With PET-OMat-S (machine-learned potential), we obtain for As1 Ga1 Ni3 Zn3 (Amm2) a formation energy per atom of -0.1 eV per atom.
Calculations on HfZrS4 (P-3m1) with hybrid DFT (HSE06) yield a theoretical minimum vertical band gap of 2.299 eV.
Calculations on Mn2 Sb2 Te5 (P-3m1) with PBE+D3(BJ) yield a formation energy per atom of -0.1 eV per atom.
With MACE-MPA-0 (machine-learned potential), we obtain for Al6 V1 Zr1 (P4/mmm) a Voigt–Reuss–Hill shear modulus of 57.18 GPa, a VRH-averaged elastic modulus E of 146.1 GPa, an elastic stiffness coefficient c11 of 160.4 GPa, an elastic stiffness coefficient c12 of 73.60 GPa, an elastic stiffness coefficient c13 of 86.27 GPa and an elastic stiffness coefficient c33 of 173.8 GPa.